HISS gives F at an interstitial site in amorphous In-Ga-Zn oxide (In:Ga:Zn = 4:1:1 at. ratio) (site where it relaxes to a fluoride ion in the -1 charge state, F coordinated to two Zn (2.02, 2.14 Å) and one In (2.26 Å), Fermi level at the CBM, referenced to ½F2) (remark: a learned potential made the glass; not checked against measurements; one site in one model; includes a lasting rearrangement of the glass) a formation energy in charge state -1 of -3.93 eV. r2SCAN on HSE06 geometries predicts that a Ga substitutional on Hf paired with a Ti substitutional on Hf in HfZrO4 (HZO) in Pc (polar orthorhombic phase, Hf and Zr in alternate (001) planes, charge 0, spin 1/2, about C1 symmetry, nucleus: Zr with 7 O at 2.03 to 2.25 Å, 2.18 Å from the atom with the most spin) (remark: hardly checked against measurements for such a metal; a lower, rearranged state exists; the isotropic part lacks core polarization; in a test radical the isotropic part was over 25% off the all-electron value) has a ⁹¹Zr dipolar hyperfine term T (A∥ = a_iso + 2T) of -0.39 MHz. HSE06 on r2SCAN geometries predicts that an O atom (bonded to 4 In; 2.89 Å from the defect) at interstitial H (charge -1; as H on metal; nearest metals In at 1.9 Å, In at 2.8 Å, In at 2.8 Å, In at 3.1 Å and In at 3.5 Å) in In2O3 in the amorphous phase (remark: such values missed their lab check; a learned potential made the glass; usually not the lowest form at this charge) has a NQCC C_Q for ¹⁷O of -1.40 MHz. hybrid DFT (HSE06) gives a Na substitutional on Al in GaAl3P4 in P-43m (ordered phase of the alloy) a max. stable charge state q of 1 e and a lowest value of q among the stable charge states of -2 e.